First-principles data

Formula  Case  Functional  Remark  Electronic energy change of the reaction, ΔE [eV]  ΔG at 200 °C with each gas at 1 bar [eV]  ΔG at 300 °C with each gas at 1 bar [eV]  ΔG at 400 °C with each gas at 1 bar [eV]
reaction MoOCl4(g) + 6 SiHCl3(g) + H2(g) → MoSi2(s) + 4 SiCl4(g) + 6 HCl(g) + H2O(g)  -  rev-vdW-DF2  this method missed its lab check, putting depositions too far uphill  0.87  -0.55  -0.86  -1.16
reaction 1/2 [RhCl(PF3)2]2(g) + 1/2 HCOOH(g) → Rh(s) + 2 PF3(g) + 1/2 CO2(g) + HCl(g)  -  optB88-vdW//rev-vdW-DF2  this method missed its lab check, putting depositions too far uphill  1.11  -0.92  -1.30  -1.66
the reaction Ru(cymene)(tmm)(g) + 28 N2O(g) → Ru(s) + 14 CO2(g) + 10 H2(g) + 28 N2(g)  cymene: p-cymene, tmm: trimethylenemethane  RPBE//rev-vdW-DF2  this method missed its lab check, putting depositions too far uphill  -65.28  -83.59  -86.77  -90.03
reaction WOF4(g) + 5/3 Si3H8(g) → WSi2(s) + 2 SiF2(g) + SiO(g) + 20/3 H2(g)  -  optB88-vdW//rev-vdW-DF2  this method missed its lab check, putting depositions too far uphill  0.09  -4.11  -4.90  -5.70
reaction 4 RhAl(s) + RhH(PF3)4(g) → 4 AlF3(s) + 2 Rh2P(s) + RhP2(s) + 1/2 H2(g)  -  r2SCAN+rVV10//rev-vdW-DF2  this method missed its lab check, putting depositions too far uphill  -18.99  -17.49  -17.17  -16.87
reaction Ni(CH2CHCH2)Cp(g) + 2 SiH4(g) → NiSi2(s) + 8/5 CpH(g) + 21/5 H2(g)  -  r2SCAN+rVV10//rev-vdW-DF2  this method missed its lab check, putting depositions too far uphill  -1.52  -3.14  -3.44  -3.74
the reaction Ir(C2H4)2(acac)(g) + 3/2 HCHO(g) → Ir(s) + 7/2 C2H4(g) + 7/2 CO(g) + 2 H2(g)  acac: acetylacetonate  rev-vdW-DF2  this method missed its lab check, putting depositions too far uphill  3.85  -1.48  -2.44  -3.40
the reaction 2 MoOCl3(g) + Si2H6(g) → Mo(s) + MoO2Cl2(g) + 2 SiCl2(g) + 3 H2(g)  -  RPBE//rev-vdW-DF2  this method missed its lab check, putting depositions too far uphill  0.26  -1.41  -1.72  -2.03
the reaction TaI5(g) + 13/4 SiH2Cl2(g) → TaSi2(s) + 5/4 SiI4(g) + 13/2 HCl(g)  -  rev-vdW-DF2  this method missed its lab check, putting depositions too far uphill  3.41  1.37  0.97  0.57
reaction Ti(N(CH3)2)4(g) + 3/2 [Al(N(CH3)2)3]2(g) → Al3Ti(s) + 13 CH3NCH2(g) + 13/2 H2(g)  -  r2SCAN+rVV10//rev-vdW-DF2  this method missed its lab check, putting depositions too far uphill  22.94  8.25  5.69  3.11
the reaction 3 Ir(CH2CHCH2)(CO)3(g) + 5 SiH3N(CH3)2(g) → Ir3Si5(s) + 3 CH3CHCH2(g) + 5 CH3NCH2(g) + 9 CO(g) + 17/2 H2(g)  -  r2SCAN+rVV10//rev-vdW-DF2  this method missed its lab check, putting depositions too far uphill  6.48  -5.82  -8.08  -10.34
reaction RuCp2(g) + 1/2 Si2H6(g) → RuSi(s) + 2 CpH(g) + 1/2 H2(g)  -  optB88-vdW//rev-vdW-DF2  this method missed its lab check, putting depositions too far uphill  -1.24  -1.93  -2.08  -2.23
reaction Ni(CH2CHCH2)2(g) + 3 AlH(CH3)2(g) → NiAl3(s) + 6 C2H2(g) + 19/2 H2(g)  -  optB88-vdW//rev-vdW-DF2  this method missed its lab check, putting depositions too far uphill  12.76  4.67  3.32  1.96
reaction NbCl5(g) + 11/2 SiHCl3(g) + H2(g) → NbSi2(s) + 7/2 SiCl4(g) + 15/2 HCl(g)  -  RPBE//rev-vdW-DF2  this method missed its lab check, putting depositions too far uphill  3.84  1.93  1.55  1.17
the reaction Cu(P(CH3)3)(acac)(g) + 3 AlH3(N(CH3)3)(g) → CuAl2(s) + AlH2(acac)(g) + 3 N(CH3)3(g) + P(CH3)3(g) + 7/2 H2(g)  acac: acetylacetonate  optB88-vdW//rev-vdW-DF2  this method missed its lab check, putting depositions too far uphill  -1.42  -4.25  -4.79  -5.33
reaction Ru(EtCp)2(g) + 1/2 [Al(N(CH3)2)3]2(g) → RuAl(s) + 47/20 cyclo[C(CHCH3)CHCHCHCH](g) + 11/20 CH3NCH2(g) + 49/20 HCN(g) + 6 H2(g)  -  rev-vdW-DF2  this method missed its lab check, putting depositions too far uphill  9.62  1.07  -0.38  -1.84
reaction TiCpCl3(g) + 3 Al(CH3)3(g) → TiAl(s) + AlCp(g) + AlCl3(g) + 9/4 C2H4(g) + 9/2 CH4(g)  -  optB88-vdW//rev-vdW-DF2  this method missed its lab check, putting depositions too far uphill  1.31  -0.87  -1.31  -1.73
the reaction Co(tmeda)Cl2(g) + 8/3 SiH4(g) → CoSi2(s) + tmeda(g) + 2/3 SiHCl3(g) + 5 H2(g)  tmeda: tetramethylethylenediamine  rev-vdW-DF2  this method missed its lab check, putting depositions too far uphill  -2.81  -4.50  -4.81  -5.12
the reaction TiSi2(s) + SiH3N(CH3)2(g) → 2 SiC(s) + TiN(s) + Si(s) + 9/2 H2(g)  -  r2SCAN+rVV10//rev-vdW-DF2  not checked against measurements  -2.39  -4.68  -5.00  -5.34